Simulation summary

RPBE ΔSCF on r2SCAN+rVV10 geometries predicts that a surface Ti atom (bonded to 5 N, and to O of the adsorbate; 0.1 Å above the adsorbate-free surface's top heavy atom; one of 2 alike) beside intact adsorbed O3 on clean TiN(100) surface (coverage 0.86 per nm²) (remark: its lab check passed, but had no case like this; its calibration, in a metal, may not carry over; at best metastable, as a reacted form is lower) has a Ti 2p3/2 binding energy (referenced to the Fermi level, calibrated to one measured line) of 455.16 eV.
r2SCAN ΔSCF on r2SCAN+rVV10 geometries gives a surface Ti atom (bonded to 6 Si, and to N of the adsorbate; 0.1 Å below the adsorbate-free surface's top heavy atom) beside intact adsorbed N2 on pristine (001) facet of C54-type TiSi$_2$ (coverage 0.64 per nm²) (remark: its lab check passed, but had no case like this; the thin slab distorts; the surface is metastable, as it has a lower form; its calibration, in a metal, may not carry over; a bond of the surface opens) a Ti 2p3/2 binding energy (referenced to the Fermi level, calibrated to one measured line) of 453.80 eV.